Sc3N2 (P-3m1) by PBEsol => density of states within about 0.4 eV of the Fermi level 0.358 states/eV per atom
TiAlN (I-4m2) by LDA => density of states within about 0.4 eV of the Fermi level 0.597 states/eV per atom
monoclinic HfRuGe (Cc), Bi at the Ge position (next to 3 Hf and 6 Ru), sublattice concentration 1/12 by vdW-DF-cx => density of states within about 0.4 eV of the Fermi level 0.379 states/eV per atom
tetragonal Ca2AgIn5 (I4/mmm), neutral In vacancy (next to 4 Ca and 8 In), 32 atoms per supercell by HSE03 => density of states within about 0.4 eV of the Fermi level 0.442 states/eV per atom